crystal, space group, case, functional, result
NaFeP, P4/nmm, -, PBEsol+DMFT, largest screened d-shell local moment in the paramagnetic phase 0.225 μ_B; maximum instantaneous local moment of a d shell 1.721 μ_B; ratio of the quasiparticle effective mass to the band mass 1.389
CoNiCuAl3, P4mm, "Fe dopant on a Ni site, 1 in 4", PBEsol+DMFT, largest screened d-shell local moment in the paramagnetic phase 0.696 μ_B; maximum instantaneous local moment of a d shell 1.700 μ_B
Zr3Mn3Ge2Si, P-62m, -, PBEsol+DMFT, largest screened d-shell local moment in the paramagnetic phase 1.838 μ_B; maximum instantaneous local moment of a d shell 2.618 μ_B; ratio of the quasiparticle effective mass to the band mass 3.329
NaBa2RuO6, -, "(110)-oriented film, about 12 Å thick", PBEsol+DMFT, largest screened d-shell local moment in the paramagnetic phase 0.815 μ_B; maximum instantaneous local moment of a d shell 1.810 μ_B; ratio of the quasiparticle effective mass to the band mass 1.408